DFT results

Q: What does HSE06 ΔSCF on r²SCAN geometries give for C on S's site in 2H-MoS2 [P63/mmc] (2H polytype, at the measured lattice, charge 0, atom: Mo with 1 C at 2.02 Å and 5 S at 2.41 to 2.44 Å, 2.0 Å from the defect) (remark: such values missed their lab check, which had only other elements)?
A: The core-level Mo 3d binding-energy shift (relative to the perfect crystal) is -0.15 eV.